the gas-phase reaction SeHMe → Se + CH4 | ωB97M(2)//PBE0-D3(BJ) (remark: not checked against measurements) | reaction enthalpy at 298 K 142.8 kJ/mol